DFT results

Zn2PbSiAs4 (space group #82) | AMSET without the carriers' screening of phonons (r2SCAN's bands fitted to HSE06's, with spin-orbit coupling) | n-type Seebeck coefficient S (10¹⁹ cm⁻³, 900 K, AMSET): -327 μV/K | polar optical phonon scattering rate of electrons in the pure crystal at 900 K: 29.4 per ps | Fröhlich scattering fraction for electrons in the impurity-free crystal at 900 K: 84 % | electrical conductivity σ calculated with AMSET for 10¹⁹ cm⁻³ electron doping at 900 K: 279 S/cm
CdBe4Te5 (space group #82), temperature: 900, bands: hse06, carriers: electrons, doping: 19 | AMSET without the carriers' screening of phonons (r2SCAN's bands fitted to HSE06's, with spin-orbit coupling) | n-type Seebeck coefficient S (10¹⁹ cm⁻³, 900 K, AMSET): -463 μV/K | peak n-type thermoelectric power factor S²σ at 900 K from AMSET: 28.0 μW/(cm K²) | (S²σ)_max along the best-performing axis (n-type, T = 900 K, AMSET): 33.5 μW/(cm K²) | ratio of the maximum n-type power factor along the best axis to the worst-axis power factor at the same carrier concentration (AMSET, 900 K): 1.3 | maximum n-type thermoelectric figure of merit at 900 K for an assumed κ_L: 1.37
ZnBe2Te3 (space group Cc) | AMSET without the carriers' screening of phonons (r2SCAN's bands fitted to HSE06's, with spin-orbit coupling) | n-type Seebeck coefficient S (10¹⁹ cm⁻³, 900 K, AMSET): -461 μV/K | polar optical phonon scattering rate of electrons in the pure crystal at 900 K: 92.3 per ps | Fröhlich scattering fraction for electrons in the impurity-free crystal at 900 K: 84 % | electrical conductivity σ calculated with AMSET for 10¹⁹ cm⁻³ electron doping at 900 K: 42 S/cm
Mg2Ge2As3P (space group #5), temperature: 900, carriers: electrons, doping: 19 | AMSET, without screening, in r2SCAN with spin-orbit coupling | n-type Seebeck coefficient S (10¹⁹ cm⁻³, 900 K, AMSET): -492 μV/K
Ra3Mo2O9 (space group #167), temperature: 900, bands: hse06, carriers: electrons, doping: 19 | AMSET without the carriers' screening of phonons (r2SCAN's bands fitted to HSE06's, without spin-orbit coupling) | n-type Seebeck coefficient S (10¹⁹ cm⁻³, 900 K, AMSET): -596 μV/K | peak n-type thermoelectric power factor S²σ at 900 K from AMSET: 0.5 μW/(cm K²) | (S²σ)_max along the best-performing axis (n-type, T = 900 K, AMSET): 0.7 μW/(cm K²) | ratio of the maximum n-type power factor along the best axis to the worst-axis power factor at the same carrier concentration (AMSET, 900 K): 1.6 | maximum n-type thermoelectric figure of merit at 900 K for an assumed κ_L: 0.05
AgZnGaSe3 (space group #8) | AMSET without the carriers' screening of phonons (r2SCAN's bands fitted to HSE06's, with spin-orbit coupling) | n-type Seebeck coefficient S (10¹⁹ cm⁻³, 900 K, AMSET): -193 μV/K | polar optical phonon scattering rate of electrons in the pure crystal at 900 K: 89.1 per ps | Fröhlich scattering fraction for electrons in the impurity-free crystal at 900 K: 94 %
BiRhS (space group #198) | AMSET without the carriers' screening of phonons (r2SCAN's bands fitted to HSE06's, with spin-orbit coupling) | n-type Seebeck coefficient S (10¹⁹ cm⁻³, 900 K, AMSET): -338 μV/K | polar optical phonon scattering rate of electrons in the pure crystal at 900 K: 55.4 per ps | Fröhlich scattering fraction for electrons in the impurity-free crystal at 900 K: 85 % | electrical conductivity σ calculated with AMSET for 10¹⁹ cm⁻³ electron doping at 900 K: 42 S/cm
LaVN3 (space group P21/c), temperature: 900, bands: hse06, carriers: electrons, doping: 19 | AMSET without the carriers' screening of phonons (r2SCAN's bands fitted to HSE06's, with spin-orbit coupling) | n-type Seebeck coefficient S (10¹⁹ cm⁻³, 900 K, AMSET): -518 μV/K | peak n-type thermoelectric power factor S²σ at 900 K from AMSET: 1.2 μW/(cm K²) | (S²σ)_max along the best-performing axis (n-type, T = 900 K, AMSET): 1.9 μW/(cm K²) | ratio of the maximum n-type power factor along the best axis to the worst-axis power factor at the same carrier concentration (AMSET, 900 K): 2.5 | maximum n-type thermoelectric figure of merit at 900 K for an assumed κ_L: 0.11
CaSn4Te5 (space group #166), temperature: 900, bands: hse06, carriers: electrons, doping: 19 | AMSET without the carriers' screening of phonons (r2SCAN's bands fitted to HSE06's, with spin-orbit coupling) | n-type Seebeck coefficient S (10¹⁹ cm⁻³, 900 K, AMSET): -269 μV/K | peak n-type thermoelectric power factor S²σ at 900 K from AMSET: 10.2 μW/(cm K²) | (S²σ)_max along the best-performing axis (n-type, T = 900 K, AMSET): 13.7 μW/(cm K²) | ratio of the maximum n-type power factor along the best axis to the worst-axis power factor at the same carrier concentration (AMSET, 900 K): 4.3 | maximum n-type thermoelectric figure of merit at 900 K for an assumed κ_L: 0.44
CdZn4Se5 (space group #82), temperature: 900, bands: hse06, carriers: electrons, doping: 19 | AMSET without the carriers' screening of phonons (r2SCAN's bands fitted to HSE06's, with spin-orbit coupling) | n-type Seebeck coefficient S (10¹⁹ cm⁻³, 900 K, AMSET): -195 μV/K
YNbO2(SeO3)2 (space group #14) | AMSET without the carriers' screening of phonons (r2SCAN's bands fitted to HSE06's, with spin-orbit coupling) | n-type Seebeck coefficient S (10¹⁹ cm⁻³, 900 K, AMSET): -554 μV/K | polar optical phonon scattering rate of electrons in the pure crystal at 900 K: 637.4 per ps | Fröhlich scattering fraction for electrons in the impurity-free crystal at 900 K: 71 %
Li5BiS4 (space group #10), temperature: 900, bands: hse06, carriers: electrons, doping: 19 | AMSET without the carriers' screening of phonons (r2SCAN's bands fitted to HSE06's, with spin-orbit coupling) | n-type Seebeck coefficient S (10¹⁹ cm⁻³, 900 K, AMSET): -475 μV/K | peak n-type thermoelectric power factor S²σ at 900 K from AMSET: 2.4 μW/(cm K²) | (S²σ)_max along the best-performing axis (n-type, T = 900 K, AMSET): 5.9 μW/(cm K²) | ratio of the maximum n-type power factor along the best axis to the worst-axis power factor at the same carrier concentration (AMSET, 900 K): 13.7 | maximum n-type thermoelectric figure of merit at 900 K for an assumed κ_L: 0.20
PbSb2Te4 (space group #166) | AMSET without the carriers' screening of phonons (r2SCAN's bands fitted to HSE06's, with spin-orbit coupling) | n-type Seebeck coefficient S (10¹⁹ cm⁻³, 900 K, AMSET): -151 μV/K | polar optical phonon scattering rate of electrons in the pure crystal at 900 K: 84.3 per ps | Fröhlich scattering fraction for electrons in the impurity-free crystal at 900 K: 89 % | electrical conductivity σ calculated with AMSET for 10¹⁹ cm⁻³ electron doping at 900 K: 248 S/cm
Bi2CdO2Se2 (space group #115), temperature: 900, bands: hse06, carriers: electrons, doping: 19 | AMSET without the carriers' screening of phonons (r2SCAN's bands fitted to HSE06's, with spin-orbit coupling) | n-type Seebeck coefficient S (10¹⁹ cm⁻³, 900 K, AMSET): -345 μV/K | peak n-type thermoelectric power factor S²σ at 900 K from AMSET: 9.3 μW/(cm K²) | (S²σ)_max along the best-performing axis (n-type, T = 900 K, AMSET): 12.1 μW/(cm K²) | ratio of the maximum n-type power factor along the best axis to the worst-axis power factor at the same carrier concentration (AMSET, 900 K): 3.0 | maximum n-type thermoelectric figure of merit at 900 K for an assumed κ_L: 0.52
SrSnBr4 (space group C2/m) | AMSET without the carriers' screening of phonons (r2SCAN's bands fitted to HSE06's, with spin-orbit coupling) | n-type Seebeck coefficient S (10¹⁹ cm⁻³, 900 K, AMSET): -480 μV/K | polar optical phonon scattering rate of electrons in the pure crystal at 900 K: 1760.8 per ps | Fröhlich scattering fraction for electrons in the impurity-free crystal at 900 K: 88 % | electrical conductivity σ calculated with AMSET for 10¹⁹ cm⁻³ electron doping at 900 K: 2 S/cm
AgZnInTe3 (space group #8) | AMSET without the carriers' screening of phonons (r2SCAN's bands fitted to HSE06's, with spin-orbit coupling) | n-type Seebeck coefficient S (10¹⁹ cm⁻³, 900 K, AMSET): -175 μV/K | polar optical phonon scattering rate of electrons in the pure crystal at 900 K: 60.1 per ps | Fröhlich scattering fraction for electrons in the impurity-free crystal at 900 K: 92 %
BaSrMgP2 (space group #36), temperature: 900, bands: hse06, carriers: electrons, doping: 19 | AMSET without the carriers' screening of phonons (r2SCAN's bands fitted to HSE06's, with spin-orbit coupling) | n-type Seebeck coefficient S (10¹⁹ cm⁻³, 900 K, AMSET): -346 μV/K | peak n-type thermoelectric power factor S²σ at 900 K from AMSET: 5.7 μW/(cm K²) | (S²σ)_max along the best-performing axis (n-type, T = 900 K, AMSET): 12.0 μW/(cm K²) | ratio of the maximum n-type power factor along the best axis to the worst-axis power factor at the same carrier concentration (AMSET, 900 K): 9.3 | maximum n-type thermoelectric figure of merit at 900 K for an assumed κ_L: 0.37
CdI2-type SiS2 (space group #164) | AMSET without the carriers' screening of phonons (r2SCAN's bands fitted to HSE06's, with spin-orbit coupling) | n-type Seebeck coefficient S (10¹⁹ cm⁻³, 900 K, AMSET): -489 μV/K | polar optical phonon scattering rate of electrons in the pure crystal at 900 K: 176.3 per ps | Fröhlich scattering fraction for electrons in the impurity-free crystal at 900 K: 74 % | electrical conductivity σ calculated with AMSET for 10¹⁹ cm⁻³ electron doping at 900 K: 26 S/cm
MgHgTe2 (space group #122), temperature: 900, bands: hse06, carriers: electrons, doping: 19 | AMSET without the carriers' screening of phonons (r2SCAN's bands fitted to HSE06's, with spin-orbit coupling) | n-type Seebeck coefficient S (10¹⁹ cm⁻³, 900 K, AMSET): -190 μV/K | peak n-type thermoelectric power factor S²σ at 900 K from AMSET: 3.2 μW/(cm K²) | (S²σ)_max along the best-performing axis (n-type, T = 900 K, AMSET): 3.4 μW/(cm K²) | ratio of the maximum n-type power factor along the best axis to the worst-axis power factor at the same carrier concentration (AMSET, 900 K): 1.1 | maximum n-type thermoelectric figure of merit at 900 K for an assumed κ_L: 0.25
MgCdO2 (space group #33), temperature: 900, bands: hse06, carriers: electrons, doping: 19 | AMSET without the carriers' screening of phonons (r2SCAN's bands fitted to HSE06's, with spin-orbit coupling) | n-type Seebeck coefficient S (10¹⁹ cm⁻³, 900 K, AMSET): -285 μV/K | peak n-type thermoelectric power factor S²σ at 900 K from AMSET: 2.9 μW/(cm K²) | (S²σ)_max along the best-performing axis (n-type, T = 900 K, AMSET): 3.0 μW/(cm K²) | ratio of the maximum n-type power factor along the best axis to the worst-axis power factor at the same carrier concentration (AMSET, 900 K): 1.0 | maximum n-type thermoelectric figure of merit at 900 K for an assumed κ_L: 0.21
ZrSe2 (space group #164) | AMSET without the carriers' screening of phonons (r2SCAN's bands fitted to HSE06's, with spin-orbit coupling) | n-type Seebeck coefficient S (10¹⁹ cm⁻³, 900 K, AMSET): -214 μV/K | AMSET-calculated n-type mobility at 900 K along the axis with the second-highest mobility: 13 cm²/(V s) | polar optical phonon scattering rate of electrons in the pure crystal at 900 K: 308.1 per ps | Fröhlich scattering fraction for electrons in the impurity-free crystal at 900 K: 94 % | ratio of the maximum n-type power factor along the best axis to the worst-axis power factor at the same carrier concentration (AMSET, 900 K): 20.7 | (S²σ)_max along the best-performing axis (n-type, T = 900 K, AMSET): 42.7 μW/(cm K²)
BiSb3Te6 (space group R3m) | AMSET without the carriers' screening of phonons (r2SCAN's bands fitted to HSE06's, with spin-orbit coupling) | n-type Seebeck coefficient S (10¹⁹ cm⁻³, 900 K, AMSET): -71 μV/K | polar optical phonon scattering rate of electrons in the pure crystal at 900 K: 76.8 per ps | Fröhlich scattering fraction for electrons in the impurity-free crystal at 900 K: 85 %
Mg4ZnSe5 (space group #4), temperature: 900, bands: hse06, carriers: electrons, doping: 19 | AMSET without the carriers' screening of phonons (r2SCAN's bands fitted to HSE06's, with spin-orbit coupling) | n-type Seebeck coefficient S (10¹⁹ cm⁻³, 900 K, AMSET): -238 μV/K | peak n-type thermoelectric power factor S²σ at 900 K from AMSET: 3.9 μW/(cm K²) | (S²σ)_max along the best-performing axis (n-type, T = 900 K, AMSET): 4.1 μW/(cm K²) | ratio of the maximum n-type power factor along the best axis to the worst-axis power factor at the same carrier concentration (AMSET, 900 K): 1.1 | maximum n-type thermoelectric figure of merit at 900 K for an assumed κ_L: 0.28
CuCd2GaTe4 (space group #121) | AMSET without the carriers' screening of phonons (r2SCAN's bands fitted to HSE06's, with spin-orbit coupling) | n-type Seebeck coefficient S (10¹⁹ cm⁻³, 900 K, AMSET): -244 μV/K | polar optical phonon scattering rate of electrons in the pure crystal at 900 K: 68.3 per ps | Fröhlich scattering fraction for electrons in the impurity-free crystal at 900 K: 88 %